Calculated properties

According to RPBE//rev-vdW-DF2, the reaction HCOOH* → COOH* + H* on Mo(321) precovered with 2.7 CH2CHCH2 per nm² (1.11 nm² cell) (remark: not checked against measurements) has a reaction energy (each species adsorbed separately) of -0.66 eV.

According to HSE06//r2SCAN+rVV10, GaN(0001), with three F for every four top Ga atoms, after replacing 3.8 N per nm² by 3 F each (1.05 nm² cell) (remark: a rebuilt layer, which a real surface needn't reach; the polar slab has an unscreened field) has a highest occupied level of the slab's upper half (relative to vacuum) of -8.99 eV and a lowest unoccupied level of the slab's upper half (relative to vacuum) of -4.84 eV.

At the HSE06 on r2SCAN geometries level, ZnO (P63mc) at a doping level of 2.6×10²¹ cm⁻³ (6.25% substitution of Zn by Ti) (neutral dopant array, unrelaxed cell (undoped r2SCAN lattice), site symmetry m, SOC off) (remark: not checked against measurements; another form is close in energy, and other methods may prefer it) shows a Fermi level above the conduction band edge (undoped host with as many electrons in rigid bands) of 1.760 eV and a density of states at the Fermi level (undoped host with as many electrons in rigid bands) of 3.1e+21 per eV per cm³.

At the HSE06 (partly with r2SCAN force constants) + T-matrix and Boltzmann transport level, Au on Zn's site in wurtzite ZnO in P63mc (charge +1, Au relaxed off the site, no free-carrier scattering, 1e20 defects/cm³, averaged over directions) (remark: the same calculation in r2SCAN missed its lab check on dopants that give free carriers; the defect's scattering is probably a little low) shows a lattice thermal conductivity at 300 K (with only the defect's force-constant change) of 40.3 W/(m K).